When Ba3LaY3O9 in R3 is calculated with HISS+SOC (remark: doubtful: it includes the strain energy of another functional's geometry), the energy of mixing from Ba3Y4O9 and Ba3La4O9 in the R3 structure is 4.020 meV/atom.